Computed values

With HSE06 + SOC, we obtain for holes in BaAg2SiTe3S [Cm] a (S²σ/τ)_max at T = 300 K subject to abs(S) ≥ 100 μV/K of 2.6 ×10¹⁰ W/(m K² s), a (S²σ/τ)_max at T = 600 K subject to abs(S) ≥ 100 μV/K of 7.5 ×10¹⁰ W/(m K² s) and a (S²σ/τ)_max at T = 900 K subject to abs(S) ≥ 100 μV/K of 23 ×10¹⁰ W/(m K² s).
Calculations on orthorhombic F14K5V3 [#66] with r2SCAN+U (remark: without LO-TO splitting) yield a maximum zone-center phonon frequency (no LO-TO splitting) of 609 1/cm.
With r2SCAN + SOC, we obtain for n-type conduction in triclinic Bi3O5 [#2] a thermoelectric power at 300 K and a carrier density of 1e+18 cm⁻³ of -649 uV/K, a thermoelectric power at 300 K and a carrier density of 1e+19 cm⁻³ of -452 uV/K, a thermoelectric power at 300 K and a carrier density of 1e+20 cm⁻³ of -260 uV/K and a thermoelectric power at 300 K and a carrier density of 1e+21 cm⁻³ of -96 uV/K.
Calculations on stannite-type Ag2S4SnZn with r2SCAN + SOC (remark: The undoped crystal's own electrons and holes change the coefficient by 10 μV/K or more up to 10¹⁸ per cm³ at 600 K and up to 10¹⁹ at 900 K, and the second set's often at heavier doping and lower temperature too. Those values, of which some even have their sign reversed, hang on the gap, and on giving electrons and holes the same relaxation time. r2SCAN usually makes a gap too narrow. HSE06 gives these bands a gap of 1.34 eV) yield an intrinsic S at T = 600 K (DOS scattering model) of -537 uV/K and an intrinsic S at T = 900 K (DOS scattering model) of -345 uV/K.
With r2SCAN+rVV10, we obtain for monoclinic As2S2Se [#14] (at 300 K) a median free path of the heat carriers of 29 nm, a median heat-carrier speed of 1.7 km s⁻¹ and a median τ_ph (heat carriers) of 14 ps.
With r2SCAN + SOC, we obtain for n-type conduction in tetragonal BMg3N3 [#123] (remark: The undoped crystal's own electrons and holes change the coefficient by 10 μV/K or more up to 10¹⁸ per cm³ at 600 K and up to 10¹⁹ at 900 K, and the second set's often at heavier doping and lower temperature too. Those values hang on the gap, and on giving electrons and holes the same relaxation time. r2SCAN usually makes a gap too narrow. HSE06 gives these bands a gap of 1.26 eV) a thermoelectric power at 300 K and a carrier density of 1e+18 cm⁻³ of -349 uV/K, a thermoelectric power at 300 K and a carrier density of 1e+19 cm⁻³ of -165 uV/K and a thermoelectric power at 300 K and a carrier density of 1e+20 cm⁻³ of -49 uV/K.
With r2SCAN+rVV10, we obtain for tetragonal AgAuGa2Te4 [#82] a root-mean-square displacement of Ag along one axis at 0 K of 0.053 angstrom, a root-mean-square displacement of Au along one axis at 0 K of 0.050 angstrom, a root-mean-square displacement of Ga along one axis at 0 K of 0.047 angstrom and a root-mean-square displacement of Te along one axis at 0 K of 0.041 angstrom.
With r2SCAN, we obtain for orthorhombic CuS4YZr [#74] (at 300 K) a phononic part of the thermal conductivity of 2.9 W/m-K, a monoisotopic lattice thermal conductivity of 2.9 W/m-K, a κ_L at 100 nm grain size of 1.8 W/m-K, a lattice heat diffusivity of 1.6 mm²/s, a C_V/V of 1.75 MJ/(m³ K) and a heat-capacity-weighted mean anharmonic linewidth relative to frequency (%) of 3.6.
With HSE06, we obtain for monoclinic AuMgO6Se2 [#12] an ion-clamped dielectric constant of 3.72, an optical index n of 1.93, a Δn of 0.437, a sub-bandgap reflectance of 0.101 and an electronic polarizability of 16.9 Å³ per formula unit.
With HSE06 + SOC, we obtain for n-type conduction in tetragonal H5PtRb3 [#127] a thermoelectric power at 600 K and a carrier density of 1e+18 cm⁻³ of -700 uV/K, a thermoelectric power at 600 K and a carrier density of 1e+19 cm⁻³ of -501 uV/K, a thermoelectric power at 600 K and a carrier density of 1e+20 cm⁻³ of -304 uV/K and a thermoelectric power at 600 K and a carrier density of 1e+21 cm⁻³ of -115 uV/K.
Calculations on holes in melilite-type Be2GeLa2O7 with HSE06 + SOC yield a largest ratio of power factor to scattering time at 300 K of 5.5 ×10¹⁰ W/(m K² s), a largest ratio of power factor to scattering time at 600 K of 9.2 ×10¹⁰ W/(m K² s) and a largest ratio of power factor to scattering time at 900 K of 10 ×10¹⁰ W/(m K² s).
Calculations on tetragonal Co3Ga16Y4 [#123] with r2SCAN yield an electrical resistivity along the a axis at 300 K of 19 μΩ cm and a c-axis resistivity at 300 K of 85 μΩ cm.